Computed values

K3AgAu2Cl6 in C2/m by HLE16 => mean electronic relative permittivity 1.970, long-wavelength refractive index (mean over directions) 1.403
CdCN2 in I-42d, +1.5% (100) biaxial strain, out-of-plane dimension fixed by DFT-r2SCAN (remark: without LO-TO splitting) => highest zone-center phonon frequency 2055 cm-1
Sc4Y3N7 in Immm by DFT-HSE06 => theoretical band gap 0.98 eV
NaTlS in P4/nmm, at the lattice parameters of AgTlS by rev-vdW-DF2 (remark: without LO-TO splitting) => highest zone-center phonon frequency 259 cm-1
TaVN in P-3m1, at the lattice parameters of TaNbN by PBEsol+DMFT => theoretical band gap 0.00 eV
Y2IrSi in Amm2, -2% strain applied along the [001] axis by DFT-PBEsol => density of states within about 0.2 eV of the Fermi level 0.677 states/eV per atom, mean Fermi velocity 3.254 10⁵ m/s, energy relative to the unstrained cell 2.063 meV/atom, uniaxial stress, positive in tension -1.525 GPa
LiScNiSi in F-43m, biaxially strained by +2.4% in the (001) plane by DFT-PBEsol => volume 13.4 Å³/atom
Rb2PdAs2 in Cmcm by rMS-RPBEl => volume 33.5 Å³/atom